Computed values

Crystal	Symmetry	Case	Method	Remark	⁷³Ge NQCC (eQV_zz/h) [MHz]	Integrated spin magnetization in the atom's Voronoi volume [electrons]
alpha-quartz GeO2	P3121	Al on Ge's site, charge 0, spin 1/2, about C1 symmetry, nucleus: Ge with 4 O at 1.72 to 1.75 Å, 3.97 Å from the atom with the most spin	PBEsol on HSE06 geometries	HSE06, which gave the structure, may spread the hole too far	14.6	-0.001